Calculated properties

According to DFT (PBE), CuO (P42/mmc) (+3% biaxial strain in the (001) plane, other dimensions held) has an average distance from each atom to its closest neighbor of 1.991 angstrom, a distance from oxygen to the closest atom in its first coordination shell of 1.991 angstrom and a maximum first-shell bond length around oxygen of 1.991 angstrom. At the PW91 level, Co2 Ir1 (I4/mmm) (at 10 GPa) shows an atomic volume of 12 Å^3/atom.